Simulation summary

Crystal  System  Method  Remark  Quadrupole coupling C_Q of ⁶⁷Zn [MHz]
low-density amorphous InGaZnO4 (5.24 g/cm³)  Zn atom (bonded to 4 O; 2.14 Å from the defect) at an O vacancy holding one H (charge +1; as H on metal; the missing O was bonded to 1 Ga and 2 Zn; nearest metals Ga at 1.6 Å, Zn at 2.0 Å, Zn at 2.1 Å, Zn at 3.4 Å and Ga at 3.6 Å)  LAK on r2SCAN geometries  such values missed their lab check; a learned potential made the glass  29.7
a-In–Ga–Zn–O with cation ratio In:Ga:Zn = 1:1:4  Zn atom (bonded to 4 O; 3.92 Å from the defect) at an O vacancy (charge 0; the missing O was bonded to 1 In and 3 Zn; nearest metals Zn at 1.5 Å, Zn at 1.7 Å, Zn at 1.8 Å, In at 2.3 Å and Zn at 3.3 Å)  LAK on r2SCAN geometries  such values missed their lab check; a learned potential made the glass  18.2